formula	functional	remark	adsorption Gibbs free energy ΔG$_{ads}$(T, p) at T = 200 °C and p = 10 Pa, harmonic approximation [eV]	adsorption Gibbs free energy ΔG$_{ads}$(T, p) at T = 300 °C and p = 10 Pa, harmonic approximation [eV]	adsorption Gibbs free energy ΔG$_{ads}$(T, p) at T = 400 °C and p = 10 Pa, harmonic approximation [eV]
CH2CHCHCCH2 adsorbed on Mo(111)	rev-vdW-DF2	this method missed its lab check on binding energies	-2.26	-1.95	-1.66